## near-interface interstitial O atom in the Al2O3-on-GaN(0001) stack, 0.2 Å into the amorphous Al2O3 from interface 2, the N face, (000-1), of GaN against Al2O3, bonded to 3 Al at charge 0, bonded to 4 Al at charge -2, Fermi level at the VBM of GaN, against O2 molecules
HSE06 results
remark: one site in one model; the defect moves or rebonds away from this site; not checked against measurements
ΔEf, charge state 0: -0.11 eV

## a-In-Zn-O (cation ratio In:Zn = 1:1), O atom (bonded to 2 In and 2 Zn; 3.89 Å from the defect) at interstitial H (charge -1; as a hydroxyl; nearest metals Zn at 2.5 Å, Zn at 2.6 Å, Zn at 2.7 Å, In at 2.9 Å and Zn at 3.2 Å)
HSE06 on r2SCAN geometries results
remark: such values missed their lab check; a learned potential made the glass; it may ionize in a larger cell; metals trap two of the electrons, and in HSE06 such forms are almost never as stable as charge +1
¹⁷O quadrupole coupling C_Q (eQV_zz/h): -1.45 MHz

## zinc-blende GaAs (F-43m), As on Ga's site next to a vacancy of Ga, net spin 1 μB at charge 0 and 0 μB at charge -1
HISS results
remark: this method missed its lab check
(0/-) thermodynamic transition level above the valence band edge: 0.50 eV
(0/-) thermodynamic transition level below the conduction band edge: 1.22 eV

## TiF4 adsorbate on a C54-type TiSi2(111) slab with Si termination and 8.8 preadsorbed CH3 per nm², 1.36 nm² surface supercell
r2SCAN+rVV10//rev-vdW-DF2 results
remark: the same calculation in rev-vdW-DF2 missed its lab check on clean surfaces; the surface itself rearranges; may include a further rebuilding of the surface
Ead (negative = bound): -0.35 eV
weakening of adsorption relative to the clean surface (positive if weaker): -0.06 eV

## bare Mo(110), C atom (bonded to O and Cr, and to 3 Mo of the surface; one of 3 alike) of intact adsorbed Cr(CO)6, coverage 0.89 per nm²
r2SCAN ΔSCF on r2SCAN+rVV10 geometries results
remark: not checked against measurements
C 1s BE shift (adsorbate-free surface WF added, ref. C bound to O and Cr in Cr(CO)6 gas): -4.37 eV
initial-state part of the C 1s shift (relative to C bonded to O and Cr in gaseous Cr(CO)6, after adding the adsorbate-free surface's work function): -0.75 eV
final-state (screening) part of the C 1s shift (relative to C bonded to O and Cr in gaseous Cr(CO)6, after adding the adsorbate-free surface's work function): -3.62 eV

## an O vacancy with added N near the interface of amorphous Al2O3 on amorphous InGaZnO4, 6.6 Å into the amorphous InGaZnO4 from interface 2
TASK results
remark: one site in one model; a metastable level in HSE06; the glass itself may hold the carrier; includes a wider rearrangement of the stack; its depth differs with its charge; the same calculation in HSE06 missed its lab check
(+1/0) charge transition level above the a-InGaZnO4 VBM: 0.38 eV

## amorphous indium gallium zinc oxide with an atomic ratio of In:Ga:Zn = 5:1:3, In atom (bonded to 6 O; to 5 O without the defect; 2.56 Å from the defect) at interstitial H (charge -1; as a hydroxyl; nearest metals Zn at 2.6 Å, Zn at 2.6 Å, In at 2.6 Å, In at 2.6 Å and Ga at 2.7 Å)
r²SCAN results
remark: such values missed their lab check, which had only other elements; a learned potential made the glass; metals trap two of the electrons, and in HSE06 such forms are almost never as stable as charge +1; includes a lasting rearrangement of the glass
¹¹⁵In NMR quadrupolar coupling parameter C_Q: -104 MHz
asymmetry parameter of the nuclear quadrupole interaction: 0.82

## tetragonal SrTiO3 (I4/mcm), Ag substitutional on Ti, charge -1, spin 1, about C1 symmetry, nucleus: Ti with 6 O at 1.88 to 2.04 Å, 3.94 Å from the atom with the most spin
PBEsol on HSE06 geometries results
remark: hardly checked against measurements for such a metal; some of the distortion may be the host's own
⁴⁷Ti Fermi contact term a_iso: -4.64 MHz
dipolar hyperfine constant T for ⁴⁷Ti (A∥ = a_iso + 2T): -1.25 MHz

## amorphous indium gallium zinc oxide with an atomic ratio of In:Ga:Zn = 2:1:3, In atom (bonded to 5 O; 3.79 Å from the defect) at interstitial H (charge -1; as H on metal; nearest metals Zn at 1.7 Å, In at 1.9 Å, Zn at 2.9 Å, Zn at 3.4 Å and Ga at 3.5 Å)
r²SCAN results
remark: such values missed their lab check, which had only other elements; a learned potential made the glass; usually not the lowest form at this charge; includes a lasting rearrangement of the glass
¹¹⁵In NMR quadrupolar coupling parameter C_Q: -308 MHz
asymmetry parameter of the nuclear quadrupole interaction: 0.23

## AlAs, migration of the Ru interstitial, path: the lowest for long-range travel, charge 0
r²SCAN results
remark: not checked against measurements
Em(ΔV/V0 = -1.5%, hydrostatic strain): 1.533 eV
Em(ΔV/V0 = +1.5%, hydrostatic strain): 1.413 eV
migration energy at -2% biaxial strain in the (001) plane for the most favorable orientation: 1.508 eV
migration energy at +2% biaxial strain in the (001) plane for the most favorable orientation: 1.334 eV
Em under [110] uniaxial stress at -1% strain (most favourable orientation): 1.474 eV
Em under [110] uniaxial stress at +1% strain (most favourable orientation): 1.440 eV

## GaN, complex formed by interstitial F and a Ca substitutional on Ga, charge -1, C1 symmetry, local vibrational mode: the 2nd highest of 9, mostly of atoms other than the defect's F
HSE06 at r2SCAN's lattice results
remark: may lie within the host's longitudinal optical band
harmonic vibrational frequency: 784 cm⁻¹

## 4H-SiC, complex formed by interstitial O and a Mg substitutional on Si, 4H polytype, charge -1, spin 1/2, on the quasi-cubic site of Si, about Cs symmetry, nucleus: Mg with 1 O at 1.94 Å and 4 C at 2.05 to 2.34 Å, part of the defect, 2.34 Å from the atom with the most spin
HSE06 results
remark: the isotropic part lacks core polarization
A_iso(²⁵Mg): 2.72 MHz
anisotropic ²⁵Mg hyperfine coupling constant b (A∥ = a + 2b): -0.34 MHz

## bare β-Ga2O3 (010) surface, F atom (in C5HF6O2; bonded to C; F-C 1.35 Å; one of 3 alike) of reacted hexafluoroacetylacetone (enol) (split into C5HF6O2 (on Ga and O) and H (on O)), θ = 0.73 nm⁻²
r2SCAN ΔSCF on r2SCAN+rVV10 geometries results
remark: not checked against measurements; the surface is metastable, as it has a lower form; other products may be lower
core-level F 1s binding-energy shift (relative to F bonded to C in gaseous Hhfac, F-C 1.35 Å): -1.11 eV
initial-state part of the F 1s shift (relative to F bonded to C in gaseous Hhfac, F-C 1.35 Å): -0.15 eV
final-state (screening) part of the F 1s shift (relative to F bonded to C in gaseous Hhfac, F-C 1.35 Å): -0.96 eV

## amorphous indium gallium zinc oxide with an atomic ratio of In:Ga:Zn = 2:1:2, O atom (neighbours Zn at 1.96 Å (which has 4 O), Zn at 1.97 Å (5 O), In at 2.14 Å (5 O), In at 2.15 Å (6 O)), quenched structure 7, no defects, broadening of 1 eV, energy axis shifted so the ZnO peak matches experiment
r2SCAN with half a core hole results
remark: not checked against measurements; a learned potential made the glass
σ_peak (O K-edge absorption, 1st of 4 peaks): 0.60 Mb
O K-edge absorption cross section at the 2nd of 4 peaks: 1.12 Mb
O K-edge XANES peak cross-section (peak 3 of 4): 1.00 Mb
maximum cross-section of the 4th of 4 peaks in the O K-edge absorption spectrum: 0.50 Mb

## reaction SiH3Cl* → SiH3* + Cl* on Si-terminated tetragonal MoSi2(112) precovered with 9.7 CO per nm², 1.24 nm² surface supercell
rev-vdW-DF2 results
remark: this method missed its lab check on clean surfaces' barriers; the layer has a lower arrangement that the search missed; the surface itself rearranges; counts from the reactant's rearranged layer; the top may be too high, as its layer is in a higher form than the reactant's; may include a further rebuilding of the surface; only an estimate, as no saddle converged
transition-state level on the energy profile, with the gas-phase reactant as zero: 1.61 eV

## ZrB2 (P6/mmm), Pd substitutional on B, chemical-potential range limited by precipitation of the pure elements or by vacancies forming spontaneously, without other compounds as competing phases
PBEsol on r2SCAN geometries results
remark: not checked against measurements; may not be converged with the cell's size
dissolution energy of Pd from bulk Pd (Zr-rich): 2.36 eV
dissolution energy of Pd from bulk Pd (B-rich): 3.98 eV

## low-cristobalite SiO2(101) carrying 4.9 single (Q³) SiOH groups per 100 Å², reaction O-Sn(OMe)3* + NH3 → O-Sn(NH2)(OMe)2* + MeOH (co-reactant's ligand exchange; following O-H* + Sn(OMe)4 → O-Sn(OMe)3* + MeOH; the grafted Sn is bonded to one O and one OH of the surface), 1.63 nm² surface cell
r2SCAN+rVV10 results
TS imaginary frequency (lower bound): 461 cm⁻¹

## diffusion of Cl along the Σ11 (113)[1-10] symmetric tilt GB in fcc Rh
RPBE results
remark: the same calculation in r2SCAN missed its lab check
E_segr vs the solute in its ground-state site in bulk Rh (<0 = bound): -0.73 eV

## HfS2 (P-3m1) with V replacing 2.08% of the Hf atoms, i.e. 3.1×10²⁰ V atoms per cm³, layered bulk crystal, periodic neutral dopants, pristine r2SCAN+rVV10 cell, no SOC
r2SCAN on r2SCAN+rVV10 geometries results
remark: not checked against measurements
calculated average position of the spin-majority impurity-derived gap band with respect to the valence band top: 0.57 eV
calculated energy of the in-gap impurity band bottom in the majority-spin channel with respect to the valence band edge: 0.54 eV
calculated in-gap IB maximum, E_max − Ev (majority spin): 0.60 eV
filling fraction of the dopant-induced majority-spin band in the gap: 0.0 %
fraction of the majority-spin in-gap impurity band localized on V: 78 %
contribution of the atoms neighboring V to the majority-spin in-gap impurity band: 12 %

## Ta2C (P-3m1), Pt diffusion via vacancies, substitutional on the Ta site, paired with a Ta vacancy, chemical potentials limited by the elemental phases or spontaneous vacancy formation, competing compounds neglected
r²SCAN results
remark: this method missed its lab check; diffusion in real samples may be far faster
Ea for diffusion, equilibrium cv, Ta-rich: 7.53 eV
Ea for diffusion, equilibrium cv, C-rich: 6.44 eV

## alpha-GeSe (Pnma), interstitial Pt
HSE06 results
remark: this charge state isn't settled
nearest-neighbour Pt–Ge distance, charge state +2: 2.40 Å
nearest-neighbour Pt–Se distance, charge state 0: 2.39 Å

## fcc Cu bicrystal with substitutional Si at its Σ5 (210)[001] symmetric tilt boundary, boundary decorated with one Si atom per 0.14 nm², elongated along its normal at 0 K with the cross-section held fixed, bicrystal cell of 30 sites, smallest width 3.6 Å, interboundary distance 12 Å
r²SCAN results
remark: not checked against measurements; too small to tell from the scatter between runs
segregation-induced change in ideal GB tensile strength relative to the clean GB: -9.4 %

## a-Ga-Zn-O (cation ratio Ga:Zn = 2:1), Zn atom (bonded to 3 O and 1 H; to 3 O without the defect; 1.82 Å from the defect) at interstitial H (charge -1; as H on metal; nearest metals Ga at 1.6 Å, Zn at 1.8 Å, Zn at 3.0 Å, Ga at 3.4 Å and Ga at 3.4 Å)
r²SCAN results
remark: not checked against measurements; a learned potential made the glass; usually not the lowest form at this charge; without the cell's charged background, about 0.2 eV higher per unit of positive charge; with the core hole its sign may differ
Zn 1s binding energy shift in the initial-state approximation, relative to the Zn mean in the pristine film: -0.38 eV
Zn 1s binding energy shift without final-state effects, relative to the same atom in the absence of the defect: -0.23 eV

## a-In-Ga-O (cation ratio In:Ga = 1:1), O atom (bonded to 2 In and 1 Ga; 2.61 Å from the defect) at an O vacancy with one H 3.3 Å away (charge -1; as H on metal; the missing O was bonded to 1 In and 2 Ga; the metals nearest to the vacant site are In at 1.5 Å, Ga at 1.7 Å, Ga at 2.7 Å, Ga at 3.5 Å and In at 3.7 Å)
HSE06 on r2SCAN geometries results
remark: such values missed their lab check; a learned potential made the glass; metals trap two of the electrons, and in HSE06 such forms are almost never as stable as charge +1
¹⁷O quadrupole coupling C_Q (eQV_zz/h): 4.51 MHz

## amorphous indium gallium zinc oxide with an atomic ratio of In:Ga:Zn = 3:2:1, O atom (bonded to 3 In and 1 Ga at 1.85 to 2.52 Å), quenched structure 5, no defects
LAK on r2SCAN geometries results
remark: such values missed their lab check; a learned potential made the glass
¹⁷O quadrupole coupling C_Q (eQV_zz/h): 2.90 MHz

## a-Ga-Zn-O (cation ratio Ga:Zn = 5:1), Ga atom (bonded to 4 O; 3.52 Å from the defect) at an O vacancy (charge 0; the missing O was bonded to 3 Ga; nearest metals Ga at 1.6 Å, Ga at 1.7 Å, Ga at 2.1 Å, Zn at 2.8 Å and Ga at 3.0 Å)
HSE06 on r2SCAN geometries results
remark: such values missed their lab check; a learned potential made the glass
nuclear quadrupole coupling constant C_Q of ⁷¹Ga: -12.5 MHz

## a-Ga-Zn-O (cation ratio Ga:Zn = 1:1), Zn atom (bonded to 4 O; 3.90 Å from the defect) at an O vacancy (charge 0; the missing O was bonded to 2 Ga and 1 Zn; nearest metals Zn at 1.4 Å, Ga at 1.7 Å, Ga at 3.0 Å, Ga at 3.1 Å and Ga at 3.4 Å)
HSE06 on r2SCAN geometries results
remark: such values missed their lab check; a learned potential made the glass
QCC C_Q for Zn-67: 36.2 MHz

## the reaction Ru(CH3)Cp(CO)2* → Ru(CH3)(CO)2* + (Cp)* on Ru(0001) precovered with 7.5 NH per nm², 1.59 nm² cell
harmonic transition-state theory on RPBE//rev-vdW-DF2 results
remark: the layer has a lower arrangement that the search missed; DFT didn't follow the whole path; an earlier saddle may be higher; may be too fast, as any rise to the separated fragments isn't counted; the reactant is unbound in this method, so this means little
log10(kf/s⁻¹) at 200 °C: -7.7
log10(kf/s⁻¹) at 300 °C: -4.1
log10(kf/s⁻¹) at 400 °C: -1.5

## bixbyite In2O3 (Ia-3), Be on In's site, charge -1, C1 symmetry
HSE06 at r2SCAN's lattice results
average distance between the defect Be atom and 3 neighboring O atoms: 1.624 Å

## c-BN, complex formed by an O substitutional on N and a C substitutional on B, charge -1, spin 1/2, about Cs symmetry, nucleus: N with 4 B at 1.54 to 1.59 Å, 2.42 Å from the atom with the most spin
HSE06 results
nitrogen-14 hyperfine interaction tensor eigenvalue closest to zero: 4.96 MHz
intermediate-magnitude principal value of the ¹⁴N hyperfine tensor: 4.99 MHz
principal ¹⁴N hyperfine coupling constant of largest magnitude: 7.57 MHz
core polarisation term of the ¹⁴N isotropic HFCC: -0.52 MHz

## an O vacancy near the interface of Al2SiO5 on GaN(0001), 3.7 Å into the amorphous Al2SiO5 from interface 2, the N face, (000-1), of GaN against Al2SiO5, at a site bonded to 1 Al + 1 Si
HSE06 results
remark: one site in one model; a metastable level; includes a wider rearrangement of the stack; not converged with the cell's size; this method missed its lab check; includes rebonding
mass-weighted structural difference between the equilibrium geometries in charge states +1 and 0: 17.6 amu^½ Å

## Ge_2O≡Ge• dangling bond with added SH, near the HfO2/Ge(001) interface, 0.3 Å into the germanium from its lower (001) interface with HfO2 (interface 2)
r²SCAN results
remark: one site in one model; shallow levels aren't counted; a lower structure may be missing; a nearby site is lower; a lower state of another sort isn't counted
thermodynamically stable charge state across the entire band gap of Ge: 0.00 e